First-principles data

compound & symmetry & system & functional & defect formation energy [eV] \\
\hline
Zr6CI12 & R-3 & neutral H in an interstitial position, 38-atom cell, μi = μi(pure element) & r2SCAN+rVV10 & 0.28 \\